La2O3(0001) (hexagonal), starting from the bare surface, with 0.8 O per square nanometre exchanged for 2 Br apiece (simulation cell with a 1.20 nm² cross-section parallel to the surface) was studied in r2SCAN+rVV10 (remark: from a provisional projection), where its ⟨ICOHP⟩ of intact La–O back bonds, before modification, surface La sites taking up 1 added Br equals -3.12 eV and its back-bond strength as mean ICOHP after modification, intact La–O bonds of surface La bonded to 1 added Br equals -3.31 eV.
the initially clean TiO2-terminated tetragonal SrTiO3(001) slab with 2.5 HF per square nanometre adsorbed (simulation cell with a 1.21 nm² cross-section parallel to the surface) was studied in r2SCAN+rVV10 (remark: a rebuilt layer, which a real surface needn't reach; from a provisional projection), where its ⟨ICOHP⟩ of intact Sr–O back bonds, before modification, surface Sr sites taking up 1 added F equals -0.58 eV and its back-bond strength as mean ICOHP after modification, intact Sr–O bonds of surface Sr bonded to 1 added F equals -0.54 eV.
Within r2SCAN+rVV10, initially clean monoclinic WO3(001) with 1.8 HF per nm² adsorbed (simulation cell with a 1.08 nm² cross-section parallel to the surface) (remark: from a provisional projection) is found to have a ⟨ICOHP⟩ of intact W–O back bonds, before modification, surface W sites taking up 1 added F of -6.62 eV and a back-bond strength as mean ICOHP after modification, intact W–O bonds of surface W bonded to 1 added F of -6.89 eV.
Within r2SCAN+rVV10, a reorganized form of the bare monoclinic ZrO2 (001) facet after removal of 0.9 O/nm² and addition of 2 Br in place of each (simulation cell with a 1.07 nm² cross-section parallel to the surface) (remark: from a provisional projection) is found to have a ⟨ICOHP⟩ of intact Zr–O back bonds, before modification, surface Zr sites taking up 1 added Br of -4.67 eV and a back-bond strength as mean ICOHP after modification, intact Zr–O bonds of surface Zr bonded to 1 added Br of -4.85 eV.
Within r2SCAN+rVV10, F-substituted anatase TiO2(001), with 5.5 O/nm² of the initially bare surface replaced by 2 F per O (simulation cell with a 1.28 nm² cross-section parallel to the surface) (remark: from a provisional projection; the starting surface has a lower form) is found to have a ⟨ICOHP⟩ of intact Ti–O back bonds, before modification, surface Ti sites taking up 1 added F of -4.31 eV and a back-bond strength as mean ICOHP after modification, intact Ti–O bonds of surface Ti bonded to 1 added F of -4.87 eV.
GeO2(110) (rutile, initially clean) following 1:2 O-to-Br exchange of 3.7 O/nm² (simulation cell with a 1.07 nm² cross-section parallel to the surface) was studied in r2SCAN+rVV10 (remark: a rebuilt layer, which a real surface needn't reach; from a provisional projection; sensitive to the slab's thickness; this coverage is unstable against its neighbours, or a lower structure was missed), where its ⟨ICOHP⟩ of intact Ge–O back bonds, before modification, surface Ge sites taking up 1 added Br equals -5.35 eV and its back-bond strength as mean ICOHP after modification, intact Ge–O bonds of surface Ge bonded to 1 added Br equals -5.64 eV.
hydroxylated rutile SnO2(110) with 4.7 terminal and 4.7 bridging OH per nm², after replacement of 0.8 OH per nm² by Br (simulation cell with a 1.29 nm² cross-section parallel to the surface) was studied in r2SCAN+rVV10 (remark: from a provisional projection; sensitive to the slab's thickness), where its ⟨ICOHP⟩ of intact Sn–O back bonds, before modification, surface Sn sites taking up 1 added Br equals -4.54 eV and its back-bond strength as mean ICOHP after modification, intact Sn–O bonds of surface Sn bonded to 1 added Br equals -4.53 eV.